## Ti6CON (P42nm)
r2SCAN results
ρλ along the worst axis: 25.3 ×10⁻¹⁶ Ω m²

## Hf2NbRh5 (Pbam)
r2SCAN results
ρλ along the worst axis: 26.5 ×10⁻¹⁶ Ω m²

## Ag2AuTe3 (Immm)
r2SCAN results
ρλ along the worst axis: 15.3 ×10⁻¹⁶ Ω m²

## ordered LaTe0.5S0.5 (R-3m)
r²SCAN+rVV10 results
ρλ along the worst axis: 127 ×10⁻¹⁶ Ω m²